First-principles data

AlCr₃ (Fm3̄m, no. 225) by SevenNet-l3i5 (machine-learned potential) -> V/N 12.8 Å^3/atom
MgCaLi₂Cl₆ (R3, no. 146) by RS-DDH+SOC -> calculated band gap 8.61 eV